Simulation summary

When Sn_Zn (14-fold site) in NbCu₂Zn₃ [P4/mmm] (1-in-12 replacement) is calculated with PBEsol, the substitution energy is 0.48 eV.
When O_F (5-fold site) in Fr₄TlF₅ [I4] (1-in-15 replacement) is calculated with HSE06, the substitution energy is 3.89 eV.
We ran PET-OMat-S (machine-learned potential) on Te substituting for S (site 2 of 3) in wurtzite-stannite Cu2ZnGeS4 [Pmn21] (1 in 16) and found that its substitution energy is 1.04 eV.
When P_As in ordered InAs₀.₅Sb₀.₅ [I-42d] (1-in-8 replacement) is calculated with r2SCAN, the substitution energy is 0.10 eV.
We ran MS-B86bl on Y_Ti in L12 TiIr₃ (1-in-8 replacement) and found that its substitution energy is 2.08 eV.
When Au_Nb (site 2 of 2) in 1T''-NbTe₂ (1-in-9 replacement) is calculated with r²SCAN+D3(BJ)-ATM (remark: doubtful: it includes the strain energy of another functional's geometry), the substitution energy is 2.06 eV.
When Al_Zn in Ni₄Cu₃Zn [I4/mmm] (1-in-4 replacement) is calculated with r²SCAN+SOC, the substitution energy is -1.33 eV.
We ran HSE06 on In substituting for Ga in Mg5GaSn [P4/mmm] (1 in 8) and found that its substitution energy is 0.33 eV.